r²SCAN gives silicon on the arsenic site (site 4 of 4) in InGa6As7 [No. 44] (sublattice concentration 1/14) a ΔE_sub of 1.6 eV.

r2SCAN+rVV10 predicts that indium on the palladium site (11-fold site) in Pd2Si [No. 157] (sublattice concentration 1/18) (remark: doubtful) has a ΔE_sub of 1.6 eV.

PET-OMAD-S (machine-learned potential) gives calcium on the palladium site in PdSe2 [No. 205] (sublattice concentration 1/16) a ΔE_sub of -2.1 eV.

rVV10 gives gold on the nickel site in O1-NiO2 (sublattice concentration 1/9) a ΔE_sub of 3.5 eV.

DFT-LDA predicts that Cd substituting for Sb (site 1 of 2) in hexagonal GeSb4Te7 [P-3m1] (1 in 16) (remark: doubtful: it includes the strain energy of another functional's geometry) has a ΔE_sub of -0.3 eV.

LAK predicts that Mn substituting for Ta in TaCr2 [Fd-3m] (1 in 8) (remark: doubtful: it includes the strain energy of another functional's geometry) has a ΔE_sub of 0.9 eV.

vdW-DF predicts that lead on the niobium site in Ba2LaNbO6 [No. 12] (sublattice concentration 1/4) (remark: doubtful: it includes the strain energy of another functional's geometry) has a ΔE_sub of 9.3 eV.

PET-OMat-S+D3(BJ) (machine-learned potential) gives Y substituting for Ca (8-fold site) in Ca4IrO6 [R-3c] (1 in 16) a ΔE_sub of -1.9 eV.

MACE-MPA-0 (machine-learned potential) predicts that antimony on the silicon site in Nb4SiC2 [No. 63] (sublattice concentration 1/6) has a ΔE_sub of 1.5 eV.

r2SCAN+SOC gives bromine on the sulfur site in Y4PSe2S [No. 10] (sublattice concentration 1/4) (remark: doubtful: it includes the strain energy of another functional's geometry) a ΔE_sub of 2.4 eV.

GGA-PBEsol gives indium on the tin site in MgCo2Sn [No. 123] (sublattice concentration 1/8) a ΔE_sub of 0.4 eV.

GGA-PBEsol gives carbon on the nitrogen site (site 2 of 6) in In2AlN3 [No. 156] (sublattice concentration 1/18) a ΔE_sub of 3.2 eV.

r²SCAN gives chlorine on the selenium site (next to 3 Pb and 3 Sn) in Pb2SnS2Se [No. 1] (sublattice concentration 1/6) (remark: doubtful) a ΔE_sub of -0.1 eV.

r2SCAN+D3(BJ)-ATM gives indium on the zinc site in Sc2ZnO4 spinel (sublattice concentration 1/4) a ΔE_sub of 1.5 eV.

GGA-PBEsol gives tantalum on the niobium site in 1T-NbS2 (sublattice concentration 1/9) (remark: doubtful: it includes the strain energy of another functional's geometry) a ΔE_sub of -0.2 eV.

r²SCAN predicts that gold on the platinum site in Ti6PtSn [No. 200] (sublattice concentration 1/4) has a ΔE_sub of 1.1 eV.